Computed values

According to collision theory for hard spheres 5 Å across, the bimolecular gas-phase exchange Ta(CH3)3Cl2 + BH3 → TaH(CH3)2Cl2 + BH2CH3 (remark: not checked against measurements; no saddle was found, and the real rate may be far lower) has a log10 of an upper bound on the rate constant in cm³ molecule⁻¹ s⁻¹ (100 °C, high-pressure limit) of -9.2, a log10 of an upper bound on the rate constant in cm³ molecule⁻¹ s⁻¹ (200 °C, high-pressure limit) of -9.2, a log10 of an upper bound on the rate constant in cm³ molecule⁻¹ s⁻¹ (300 °C, high-pressure limit) of -9.1 and a log10 of an upper bound on the rate constant in cm³ molecule⁻¹ s⁻¹ (400 °C, high-pressure limit) of -9.1.
According to collision-limit rate theory on PBE0-D3(BJ)//ωB97X-D3(BJ), the gas-phase protolysis CuI + CH3OH → Cu(CH3O) + HI (remark: the same calculation in ωB97M-V missed its lab check on rates; no saddle was found, and the real rate may be far lower) has a log10 of an upper bound on the rate constant in cm³ molecule⁻¹ s⁻¹ (100 °C, high-pressure limit) of -34.2, a log10 of an upper bound on the rate constant in cm³ molecule⁻¹ s⁻¹ (200 °C, high-pressure limit) of -29.0, a log10 of an upper bound on the rate constant in cm³ molecule⁻¹ s⁻¹ (300 °C, high-pressure limit) of -25.5 and a log10 of an upper bound on the rate constant in cm³ molecule⁻¹ s⁻¹ (400 °C, high-pressure limit) of -23.1.
At the collision-limit rate theory on r2SCAN-D4//ωB97X-D3(BJ) level, the bimolecular gas-phase exchange TaF5 + AlCl3 → TaClF4 + AlCl2F (remark: not checked against measurements; no saddle was found, and the real rate may be far lower; the pair may be trapped as a complex) shows a log10 of an upper bound on the rate constant in cm³ molecule⁻¹ s⁻¹ (100 °C, high-pressure limit) of -10.0, a log10 of an upper bound on the rate constant in cm³ molecule⁻¹ s⁻¹ (200 °C, high-pressure limit) of -9.8, a log10 of an upper bound on the rate constant in cm³ molecule⁻¹ s⁻¹ (300 °C, high-pressure limit) of -9.7 and a log10 of an upper bound on the rate constant in cm³ molecule⁻¹ s⁻¹ (400 °C, high-pressure limit) of -9.7.
According to collision theory for hard spheres 5 Å across, the gas-phase abstraction Ru(chd)(CO)3 + Cl → Ru(cyclo[CH2CHCHCHCHCH])(CO)3 + HCl (chd: 1,3-cyclohexadiene) (remark: not checked against measurements; no saddle was found, and the real rate may be far lower) has a log10 of an upper bound on the rate constant in cm³ molecule⁻¹ s⁻¹ (100 °C, high-pressure limit) of -9.4, a log10 of an upper bound on the rate constant in cm³ molecule⁻¹ s⁻¹ (200 °C, high-pressure limit) of -9.4, a log10 of an upper bound on the rate constant in cm³ molecule⁻¹ s⁻¹ (300 °C, high-pressure limit) of -9.3 and a log10 of an upper bound on the rate constant in cm³ molecule⁻¹ s⁻¹ (400 °C, high-pressure limit) of -9.3.
According to collision-limit rate theory on PBE0-D3(BJ)//ωB97X-D3(BJ), NiCl2 + CH3OH → Ni(CH3O)Cl + HCl (gas-phase protonolysis) (remark: the same calculation in ωB97M-V missed its lab check on rates; no saddle was found, and the real rate may be far lower) has a log10 of an upper bound on the rate constant in cm³ molecule⁻¹ s⁻¹ (100 °C, high-pressure limit) of -16.4, a log10 of an upper bound on the rate constant in cm³ molecule⁻¹ s⁻¹ (200 °C, high-pressure limit) of -14.7, a log10 of an upper bound on the rate constant in cm³ molecule⁻¹ s⁻¹ (300 °C, high-pressure limit) of -13.7 and a log10 of an upper bound on the rate constant in cm³ molecule⁻¹ s⁻¹ (400 °C, high-pressure limit) of -12.9.
At the collision-limit rate theory on r2SCAN-D4//ωB97X-D3(BJ) level, CuCl + N2H4 → Cu(NH2NH) + HCl (gas-phase protonolysis) (remark: the same calculation in ωB97M-V missed its lab check on rates; no saddle was found, and the real rate may be far lower; the pair may be trapped as a complex) shows a log10 of an upper bound on the rate constant in cm³ molecule⁻¹ s⁻¹ (100 °C, high-pressure limit) of -25.4, a log10 of an upper bound on the rate constant in cm³ molecule⁻¹ s⁻¹ (200 °C, high-pressure limit) of -21.9, a log10 of an upper bound on the rate constant in cm³ molecule⁻¹ s⁻¹ (300 °C, high-pressure limit) of -19.6 and a log10 of an upper bound on the rate constant in cm³ molecule⁻¹ s⁻¹ (400 °C, high-pressure limit) of -17.9.
At the collision-limit rate theory on ωB97M-V//ωB97X-D3(BJ) level, the gas-phase reaction CoCp(CO) + SiH(OSiH3)3 → CoH(Si(OSiH3)3)Cp(CO) (second reactant: a molecular model of a hydride; surface modeled: silica) (remark: not checked against measurements; no saddle was found, and the real rate may be far lower; needs a change of spin, so may be far slower; the bond is only partly broken in the product) shows a log10 of an upper bound on the rate constant in cm³ molecule⁻¹ s⁻¹ (100 °C, singlet path, high-pressure limit) of -9.6, a log10 of an upper bound on the rate constant in cm³ molecule⁻¹ s⁻¹ (200 °C, singlet path, high-pressure limit) of -9.6, a log10 of an upper bound on the rate constant in cm³ molecule⁻¹ s⁻¹ (300 °C, singlet path, high-pressure limit) of -10.0 and a log10 of an upper bound on the rate constant in cm³ molecule⁻¹ s⁻¹ (400 °C, singlet path, high-pressure limit) of -10.8.
According to collision-limit rate theory on ωB97M-V//ωB97X-D3(BJ), the bimolecular gas-phase abstraction step H + TiCl3 → TiCl2 + HCl (remark: not checked against measurements; no saddle was found, and the real rate may be far lower; one step's saddle wasn't found in DFT) has a log10 of an upper bound on the rate constant in cm³ molecule⁻¹ s⁻¹ (100 °C, high-pressure limit) of -8.7, a log10 of an upper bound on the rate constant in cm³ molecule⁻¹ s⁻¹ (200 °C, high-pressure limit) of -8.6, a log10 of an upper bound on the rate constant in cm³ molecule⁻¹ s⁻¹ (300 °C, high-pressure limit) of -8.6 and a log10 of an upper bound on the rate constant in cm³ molecule⁻¹ s⁻¹ (400 °C, high-pressure limit) of -8.5.
At the collision-limit rate theory on ωB97M-V//ωB97X-D3(BJ) level, the bimolecular gas-phase exchange ScBr3 + Si2H6 → ScHBr2 + SiH3SiH2Br (remark: not checked against measurements; no saddle was found, and the real rate may be far lower) shows a log10 of an upper bound on the rate constant in cm³ molecule⁻¹ s⁻¹ (100 °C, high-pressure limit) of -26.2, a log10 of an upper bound on the rate constant in cm³ molecule⁻¹ s⁻¹ (200 °C, high-pressure limit) of -22.2, a log10 of an upper bound on the rate constant in cm³ molecule⁻¹ s⁻¹ (300 °C, high-pressure limit) of -19.6 and a log10 of an upper bound on the rate constant in cm³ molecule⁻¹ s⁻¹ (400 °C, high-pressure limit) of -17.8.
At the collision-limit rate theory on ωB97M-V//ωB97X-D3(BJ) level, the bimolecular gas-phase exchange TiI4 + AlH(CH3)2 → TiHI3 + Al(CH3)2I (remark: not checked against measurements; no saddle was found, and the real rate may be far lower) shows a log10 of an upper bound on the rate constant in cm³ molecule⁻¹ s⁻¹ (100 °C, high-pressure limit) of -9.5, a log10 of an upper bound on the rate constant in cm³ molecule⁻¹ s⁻¹ (200 °C, high-pressure limit) of -9.5, a log10 of an upper bound on the rate constant in cm³ molecule⁻¹ s⁻¹ (300 °C, high-pressure limit) of -9.4 and a log10 of an upper bound on the rate constant in cm³ molecule⁻¹ s⁻¹ (400 °C, high-pressure limit) of -9.4.
According to collision theory for hard spheres 5 Å across, the gas-phase insertion Ti(N(CH3)2)2Cl2 + SiH2 → Ti(N(CH3)2)2(SiH2Cl)Cl (remark: not checked against measurements; no saddle was found, and the real rate may be far lower; may be far slower at low pressure) has a log10 of an upper bound on the rate constant in cm³ molecule⁻¹ s⁻¹ (100 °C, high-pressure limit) of -9.4, a log10 of an upper bound on the rate constant in cm³ molecule⁻¹ s⁻¹ (200 °C, high-pressure limit) of -9.3, a log10 of an upper bound on the rate constant in cm³ molecule⁻¹ s⁻¹ (300 °C, high-pressure limit) of -9.3 and a log10 of an upper bound on the rate constant in cm³ molecule⁻¹ s⁻¹ (400 °C, high-pressure limit) of -9.2.
According to collision-limit rate theory on r2SCAN-D4//ωB97X-D3(BJ), the bimolecular gas-phase exchange MoO2I2 + AlCl3 → MoO2ClI + AlCl2I (remark: not checked against measurements; no saddle was found, and the real rate may be far lower) has a log10 of an upper bound on the rate constant in cm³ molecule⁻¹ s⁻¹ (100 °C, high-pressure limit) of -10.6, a log10 of an upper bound on the rate constant in cm³ molecule⁻¹ s⁻¹ (200 °C, high-pressure limit) of -10.3, a log10 of an upper bound on the rate constant in cm³ molecule⁻¹ s⁻¹ (300 °C, high-pressure limit) of -10.1 and a log10 of an upper bound on the rate constant in cm³ molecule⁻¹ s⁻¹ (400 °C, high-pressure limit) of -9.9.